Calculated properties

| Compound | System | Theory | Remark | 1-sigma scatter of the Ga 2p core-electron binding energy shift (ΔCEBE) across 10 sites where the atom concerned is gallium [eV] |
|---|---|---|---|---|
| underdense amorphous InGaZnO4 of density 5.24 g/cm³ | nearest metal to an H on metal at interstitial H (charge -1) | r2SCAN ΔSCF | not checked against measurements; a learned potential made the glass; most sites probably have a lower form | 0.25 |